Simulation summary

rhombohedral Sb₂TeSe₂ (space group No. 160) by perturbation theory (r2SCAN) → high-frequency dielectric constant ε_∞ used in the AMSET calculation 25.7
orthorhombic ordered Ga₀.₂Al₀.₈Sb (space group No. 44) by perturbation theory (r2SCAN) → high-frequency dielectric constant ε_∞ used in the AMSET calculation 10.9
monoclinic NaGaW₂O₈ (space group No. 15), temperature: 900, bands: hse06, carriers: electrons, doping: 19 by perturbation theory (r2SCAN+U) → high-frequency dielectric constant ε_∞ used in the AMSET calculation 4.3
orthorhombic Cd₃SeS₂ (space group No. 36), temperature: 600, bands: hse06, carriers: electrons, doping: 19 by perturbation theory (r2SCAN) → high-frequency dielectric constant ε_∞ used in the AMSET calculation 5.7
Hg2ZnS3 (space group Cmc21) by perturbation theory (r2SCAN) → high-frequency dielectric constant ε_∞ used in the AMSET calculation 7.7
orthorhombic Ag₂GeSe₂S (space group No. 36) by perturbation theory (r2SCAN) → high-frequency dielectric constant ε_∞ used in the AMSET calculation 8.6
monoclinic ordered BeTe₀.₆Se₀.₄ (space group No. 5), temperature: 600, bands: hse06, carriers: holes, doping: 19 by perturbation theory (r2SCAN) → high-frequency dielectric constant ε_∞ used in the AMSET calculation 6.5
tetragonal ZnInGaTe₄ (space group No. 82) by perturbation theory (r2SCAN) → high-frequency dielectric constant ε_∞ used in the AMSET calculation 8.8
AgCdGaTe3 (space group Cc), temperature: 600, bands: hse06, carriers: electrons, doping: 19 by perturbation theory (r2SCAN) → high-frequency dielectric constant ε_∞ used in the AMSET calculation 9.2
CuAu-type copper thiogallate by perturbation theory (r2SCAN) → high-frequency dielectric constant ε_∞ used in the AMSET calculation 7.4
hexagonal Sr₃Co(CN)₃ (space group No. 176) by perturbation theory (r2SCAN) → high-frequency dielectric constant ε_∞ used in the AMSET calculation 5.5
Li2CaGeO4 (space group I-42m) by perturbation theory (r2SCAN) → high-frequency dielectric constant ε_∞ used in the AMSET calculation 3.1